hexafluoroacetylacetone (enol) adsorbed on bare Cu(111), molecular adsorption, coverage 1.14 nm⁻²
functional: vdW-DF2
shortest C(adsorbate)-Cu(surface) bond length: 2.19 Å